## β-N<sub>4</sub>Si<sub>3</sub>, substitutional sulfur impurity at the nitrogen site, 2c (on the threefold axis) N site, charge -1
DFT-HSE06 results
remark: its small supercell probably lowers the symmetry
on-site force constant of S (softest direction): 8.3 eV/Å²
on-site force constant of S (intermediate direction): 22.7 eV/Å²
on-site force constant of S (stiffest direction): 28.8 eV/Å²